- reaction H2* + F* → HF* + H* on Al-terminated γ-TiAl(110): harmonic transition-state theory on optB88-vdW//rev-vdW-DF2 (remark: the same calculation in rev-vdW-DF2 missed its lab check on barriers; only an estimate, as no saddle converged) log10 of the forward rate constant in s⁻¹ (200 °C, per site at unit coverages) -3.1, log10 of the forward rate constant in s⁻¹ (300 °C, per site at unit coverages) -0.6, log10 of the forward rate constant in s⁻¹ (400 °C, per site at unit coverages) 1.2, log10 of the backward rate constant in s⁻¹ (300 °C, per site at unit coverages) 8.5
- macedonite (TiPbO$_3$), H$_{O}$ center, at the 1b Wyckoff position with 1 Ti nearest neighbours, average distance 1.76 Å: DFT (r2SCAN) Bader charge of the H atom (defect charge +1) -0.55 e
- Zn$_3$Lu (No. 62), structure optimized with r2SCAN, axes chosen so that c > a > b: r2SCAN + Boltzmann transport with a constant mean free path (remark: this method missed its lab check) apparent carrier density from the size of the mean Hall coefficient at 295 K 2.14 ×10²² cm⁻³, Hall mobility at 295 K per nm of mean free path 1.80 cm²/(V s)
- reaction C2H6* → 2 CH3* on Si-terminated C54-TiSi2(111): harmonic transition-state theory on r2SCAN+rVV10//rev-vdW-DF2 (remark: the same calculation in rev-vdW-DF2 missed its lab check on barriers) log10 of the forward rate constant in s⁻¹ (200 °C) -13.0, log10 of the forward rate constant in s⁻¹ (300 °C) -8.6, log10 of the forward rate constant in s⁻¹ (400 °C) -5.5, log10 of the backward rate constant in s⁻¹ (300 °C, per site at unit coverages) -8.0, log10 of the reaction probability per collision from the gas (300 °C) -20.7
- the reaction H2* + F* → HF* + H* on Mo(110): r2SCAN+rVV10//rev-vdW-DF2 (remark: the same calculation in rev-vdW-DF2 missed its lab check; probably too high; only an estimate, as no saddle converged) activation barrier from the separately adsorbed reactants 0.78 eV
- bare Ir(111), C atom (bonded to 2 H, C and Al) of intact adsorbed AlEt3, coverage 0.98 per nm²: r2SCAN ΔSCF on r2SCAN+rVV10 geometries (remark: not checked against measurements; partly dissociated, with a bond stretched by over 18%) core-level C 1s binding-energy shift (relative to C bonded to 2 H, C and Al in gaseous AlEt3, after adding the adsorbate-free surface's work function) -0.50 eV, initial-state part of the C 1s shift (relative to C bonded to 2 H, C and Al in gaseous AlEt3, after adding the adsorbate-free surface's work function) 1.36 eV, final-state (screening) part of the C 1s shift (relative to C bonded to 2 H, C and Al in gaseous AlEt3, after adding the adsorbate-free surface's work function) -1.86 eV
- a parallel bilayer of MoS2 midway between AbA BcB and AbA CaC stacking, at +1% biaxial strain, sites lettered from the bottom, anions in capitals: optB86b-vdW (remark: not checked against measurements; sensitive to the choice of valence shells) energy relative to AbA BcB stacking 16.07 meV per unit cell, interlayer spacing between the facing atomic planes 3.140 Å
- 4H-SiC (P63mc), Er on C's site, on the 2a site with 4 Si neighbours at a mean 1.89 Å: hybrid DFT (HSE06) (remark: a further charge may be stable; a charge may not be stable; not checked against measurements) highest stable charge 5 e
- amorphous Al$_2$O$_3$ sandwiched between TiN(001) electrodes, Al atom (bonded to 4 O at 1.86 to 1.99 Å and 1 N at 1.92 Å; 2.1 Å into the amorphous Al2O3 from the electrode's outer plane) in a stack: PBEsol ΔSCF on r2SCAN geometries (remark: atoms' shifts narrowly missed their lab check; one small model of the interface; the stack has a lower, rebuilt form; the oxide's binding energies are probably too high) core-level Al 2p binding energy (from the Fermi level, calibrated to one measured line) 75.68 eV
- gaseous MoCl5(OH)⁻, doublet, anion of: pentachloro(hydroxo)molybdenum: ωB97X-D3(BJ) shortest Mo-Cl distance (center to ligand) 2.299 Å, longest Mo-Cl distance (center to ligand) 2.458 Å, Mo-O distance 1.828 Å, smallest Cl-Mo-Cl angle 83 degrees, largest Cl-Mo-Cl angle 176 degrees, smallest Cl-Mo-O angle 78 degrees
- the gas-phase protolysis CoCp(CO)2 + HCl → CoCl(CO)2 + CpH: PW6B95-D3(BJ)//ωB97X-D3(BJ) (remark: the same calculation in ωB97M-V missed its lab check on transition metals' reaction enthalpies) reaction enthalpy at 298 K 38.5 kJ/mol
- amorphous In-Zn oxide (In:Zn = 1:5), O atom (bonded to 1 In and 3 Zn; 2.85 Å from the defect) at interstitial H (charge -1; as H on metal; nearest metals Zn at 1.6 Å, Zn at 1.9 Å, Zn at 2.4 Å, Zn at 2.4 Å and Zn at 2.9 Å): LAK on r2SCAN geometries (remark: such values missed their lab check; a learned potential made the glass; usually not the lowest form at this charge) quadrupole coupling C_Q of ¹⁷O -2.63 MHz
- amorphous Si3N4 with 4.3 NH2 and 4.3 NH per nm², reaction N-H* + HfCp(OMe)3 → N-Hf(OMe)3* + CpH (HfCp(OMe)3 = (cyclopentadienyl)trimethoxohafnium), 1.16 nm² cell, gas at 10 Pa: transition-state theory on optB88-vdW//r2SCAN+rVV10 (remark: r2SCAN+rVV10 missed its lab check on sticking probabilities; its edge-sharing tetrahedra may be unusually reactive; one patch of a glass that a learned potential made; the slab has a lower form; with estimated vibrations) log10 of the net rate per site in s⁻¹, ignoring competing reactions (150 °C) -3.4, log10 of the net rate per site in s⁻¹, ignoring competing reactions (250 °C) -3.8, log10 of the net rate per site in s⁻¹, ignoring competing reactions (350 °C) -4.1, log10 of the net rate per site in s⁻¹, ignoring competing reactions (450 °C) -4.2
- non-crystalline Al$_3$O$_3$N, reaction Al-O + H2O → Al-OH + H-O of one molecule with one Al-O bond, at one 1.74 Å bond picked for a low transition state, with the attacked Al bonded to 3 O and 1 N, and the leaving O to 3 Al at angles of 117° and 126° to the bond, in the product: r2SCAN+rVV10 (remark: a learned potential made the glass; other bonds change too; the attacked bond doesn't fully break) Bader charge of the attacked Al 2.49 e, Bader charge of the leaving O -1.56 e, Bader charge of the molecule's O -1.50 e, Bader charge of the transferred H 0.66 e
- amorphous Ta$_2$O$_5$ with 4.7 OH/nm², MoO2Cl2 adsorbed on a full inhibitor layer of acetic acid (bound by AcOH + OH* → C2H3O2* + H2O; 3.9 per nm²), less one molecule per cell,, supercell area of 1.27 nm²: transition-state theory on ωB97M-V//r2SCAN+rVV10 (remark: not checked against measurements; one patch of a glass that a learned potential made; the slab has a lower form; with estimated vibrations) Arrhenius activation energy of molecular desorption (400 °C) 1.79 eV, log10 of the rate constant of molecular desorption in s⁻¹ (250 °C) 1.6, log10 of the rate constant of molecular desorption in s⁻¹ (400 °C) 5.4, log10 of the rate constant of molecular desorption in s⁻¹ (550 °C) 7.9
- h-BN (No. 194), Mn$_{B}$ center: r2SCAN+rVV10 with HSE06 band edges (remark: a further charge may be stable; this method missed its lab check) highest stable charge 1 e
- GaN(0001) after 5.7 HCl per nm² adsorb on a surface having three Ga–OH and one Ga–H$_2$O per four top-layer Ga atoms, removal of one surface atom as NH3(g), cell area 1.05 nm²: RPBE//r2SCAN+rVV10 (remark: not checked against measurements; a rebuilt layer, which a real surface needn't reach; an upper bound; the polar slab has an unscreened field; the starting surface has a lower form) removal energy (at the easiest site found, with any ligands taken from the surface) 0.47 eV
- one Ti atom on free-standing graphene with a V$_1$ defect (single C vacancy): r2SCAN+rVV10 (remark: this method missed its lab check) binding energy (at its deepest site, against the free atom, positive if bound) 7.64 eV, energy relative to the free atom (at the transition state for passing through) -3.86 eV, energy relative to bulk Ti (at its deepest site) -2.76 eV, energy relative to bulk Ti (at the transition state for passing through) 1.01 eV, energy relative to an adatom on the pristine sheet (at its deepest site) -6.14 eV, energy relative to an adatom on the pristine sheet (at the transition state for passing through) -2.36 eV
- a free-standing (0001) film of 7 cation layers cut from wurtzite (P63mc) AlN, 2×2 cell, with 3 × (OH⁻ added on the positive face and H⁺ added on the negative face) per 33 Å² cell: PBEsol on r2SCAN+rVV10 geometries (remark: not checked against measurements) surface energy (mean of both faces, relative to the crystal and free H2O at 0 K) -0.1 J/m2, energy relative to the bulk wurtzite (P63mc) phase and free H2O at 0 K -15.7 meV per cation, energy change from the bare film (per pair of charges put on the faces, taking up H2O, negative if favorable) -5.219 eV
- gas-phase reaction Sn(guan)2 → Sn(guan) + guan, guan: N,N'-diisopropyl-2-dimethylamidoguanidinato: r2SCAN-D4//PBE0-D3(BJ) (remark: not checked against measurements) bond dissociation enthalpy at 298 K 271.7 kJ/mol
- oxygen interstitial (O_i) in amorphous In-Zn oxide with In:Zn = 1:1, at a site where it rests at charge 0 as a peroxide ion, with O bonded to Zn at 2.08 Å, In at 2.18 Å, and O bonded to Zn at 1.96 Å, In at 2.19 Å, Zn at 2.36 Å, Fermi level at the conduction band minimum, against ½O2: HISS (remark: a learned potential made the glass; not checked against measurements, and a related check on crystals missed; a single hole may be bound too weakly; one site in one model) formation energy (charge -1) 0.58 eV
- I transfer from adsorbed SiFI to the Ni/Si-terminated NiSi(010) surface (unit cell with b < a < c) to give SiF* and I*: rev-vdW-DF2 (remark: not checked against measurements) reaction energy (each species adsorbed separately) -0.35 eV
- a-InGaZnO$_4$ at a low density of 5.53 g/cm³, Ga atom (neighbours O at 1.82, 1.83, 1.85 and 1.87 Å; nearest metal Ga at 2.89 Å), defect-free quenched configuration #8: HSE06 ΔSCF on r2SCAN geometries (remark: not checked against measurements; a learned potential made the glass) core-level Ga 2p binding-energy shift (relative to its element's mean in the defect-free film) 0.24 eV
- Si(CH$_3$)$_3$–OH + HF (aqueous Si–O cleavage, low-k organosilicate cluster model), with 3 extra water molecules treated explicitly, 1 mol L⁻¹ etchant, direct pathway involving no adduct: r2SCAN-D4/SMD//B3LYP-D4 (remark: this method missed its lab check) Gibbs energy barrier at 25 °C (largest rise from the reactants or any minimum reached first) 97.8 kJ/mol, log10 of the Eyring rate per bond in s⁻¹ (25 °C, 1 mol/L of etchant) -4.3
- reaction GaF$_3$(g) + SiH$_2$Cl$_2$(g) → Ga(SiHCl$_2$)F$_2$(g) + HF(g): PW6B95-D3(BJ)//ωB97X-D3(BJ) (remark: not checked against measurements) activation enthalpy at 298 K (from separated reactants, singlet path) 130.6 kJ/mol
- rearranged bare (010) surface of β-Ga$_2$O$_3$ after fluorine replaces 2.9 oxygen atoms per square nanometer in a ratio of 2 F to one O, removal of one surface atom as GaF3(g), cell area 1.37 nm²: rev-vdW-DF2//r2SCAN+rVV10 (remark: not checked against measurements; a rebuilt layer, which a real surface needn't reach; an upper bound) removal energy (at the easiest site found, with any ligands taken from the surface) 5.60 eV
- gaseous GaMe2(PH3), name: dimethyl(phosphine)gallium: ωB97M-V//ωB97X-D3(BJ) Ga 4p share of the extra electron's orbital in the relaxed anion 35 %, Ga 4s share of the extra electron's orbital in the relaxed anion 28 %, C 2p share of the extra electron's orbital in the relaxed anion 16 %, H 1s share of the extra electron's orbital in the relaxed anion 8 %, share of the extra electron's orbital in the relaxed anion that lies outside the free atoms' occupied shells 6 %, root-mean-square radius of the extra electron's orbital in the relaxed anion 2.3 Å
- the gas-phase dissociative ionization e⁻ + WBr4 → WBr3⁺ + Br + 2 e⁻: PBE0-D3(BJ)//ωB97X-D3(BJ) (remark: not checked against measurements; a ground state's spin is unsure) thermochemical threshold energy at 0 K 11.26 eV
- a single Cu adatom on Ru(10-10): transition-state theory on r2SCAN+rVV10 with PBEsol's prefactor (remark: this method missed its lab check on barriers; the slab's magnetism may be an artefact) rate per path of hopping in the second easiest direction (25 °C) 0.010 s⁻¹, rate per path of hopping in the second easiest direction (100 °C) 8.2 s⁻¹, rate per path of hopping in the second easiest direction (250 °C) 17000 s⁻¹, rate per path of hopping in the second easiest direction (400 °C) 1.2e+06 s⁻¹
- gas-phase reaction Cu(dmap)2 → Cu(CH3N(CH2)CH2CH(CH3)O) + Hdmap, Hdmap: 1-dimethylamino-2-propanol, dmap: 1-dimethylamino-2-propoxide: transition-state theory on ωB97M(2)//PBE0-D3(BJ) with Lindemann falloff (remark: the same calculation in ωB97M-V missed its lab check on main-group rates; the saddle lies below the separated products) log10 of the rate constant in s⁻¹ (300 °C, in 100 Pa of N2) -4.5
- surface-hydroxylated m-HfO$_2$(-111) (2.3 OH_t and 2.3 OH_br per nm²), surface Hf atom (bonded to 6 O, and to O of the adsorbate; 2.0 Å below the adsorbate-free surface's top heavy atom) beside the adsorbed product of the step O-HfI3* + H2O → O-HfI2(OH)* + HI (earlier: HfI4 binds at O-H and loses I as HI), adsorption density 0.76 nm⁻²: HSE06 ΔSCF on r2SCAN+rVV10 geometries (remark: its lab check passed, but had no case like this; its calibration, in a metal, may not carry over; the product may have lower forms; less sure for a transition metal in a compound) core-level Hf 4f7/2 binding energy (from the vacuum level of the adsorbate-free surface, calibrated to one measured line) 21.41 eV
- RP Sr$_2$HfO$_4$, (001) film, ε$_{biaxial}$ = -2%, SG Pbca: DFT-LDA (remark: not checked against measurements) strain energy relative to the stress-free cell 25.3 meV per formula unit, mean in-plane stress (positive if tensile) -1.5 GPa